vacant Si site near the interface between a SiO2 overlayer and Si0.75Ge0.25(001) constrained to the in-plane lattice of Si, 8.9 Å deep in Si0.75Ge0.25 from interface 2, site coordinated by 1 Ge and 3 Si by HSE (remark: one site in one model; one charge is only metastable; not converged with the cell's size; this method missed its lab check) => +2/+1 trap level above the Si0.75Ge0.25 valence band edge -0.32 eV, E_CBM(Si0.75Ge0.25) − ε(+2/+1) 1.23 eV, +2/+1 CTL referenced to the VBM of amorphous SiO2 4.10 eV, Ec − E(+2/+1), amorphous SiO2 3.37 eV, +1/0 trap level above the Si0.75Ge0.25 valence band edge -0.11 eV, E_CBM(Si0.75Ge0.25) − ε(+1/0) 1.03 eV
a Si dangling bond (backed by two Ge and one Si) near the interface of HfO2/SiO2 on Si0.75Ge0.25(001) strained to Si, 0.6 Å into the Si0.75Ge0.25 from interface 4, the lower (001) face of Si0.75Ge0.25 against SiO2 by HSE (remark: one site in one model; this method failed its lab check on Si and SiC) => 0/-1 trap level above the Si0.75Ge0.25 valence band edge 0.49 eV, E_CBM(Si0.75Ge0.25) − ε(0/-1) 0.42 eV, 0/-1 CTL referenced to the VBM of amorphous HfO2 3.99 eV, Ec − E(0/-1), amorphous HfO2 1.56 eV, 0/-1 CTL referenced to the VBM of amorphous SiO2 4.56 eV, Ec − E(0/-1), amorphous SiO2 2.91 eV
Si vacancy near the interface of pseudomorphic Si0.75Ge0.25 on Si(001), 3.4 Å from interface 1 into the Si, bonded to 4 Si atoms by HSE (remark: one site in one model; a nearby site is lower; a lower state of another sort isn't counted; this method missed its lab check) => 0/-1 trap level above the Si0.75Ge0.25 valence band edge 0.47 eV, E_CBM(Si0.75Ge0.25) − ε(0/-1) 0.45 eV, 0/-1 trap level above the silicon valence band edge 0.73 eV, EC − Et (0/-1, Si) 0.40 eV